With r²SCAN, we obtain for ZrHfSiP in R3m a density of 7.127 g/cm³, a mean distance to the nearest neighbour of 2.636 Å, a lattice constant a of 3.722 Å, a lattice constant c of 19.16 Å and a mean distance from the Si site to its 6 nearest neighbours of 2.741 Å.
With PBEsol, we obtain for Zn5S3SeTe in R3m (remark: without LO-TO splitting) a highest zone-center phonon of 332 cm⁻¹.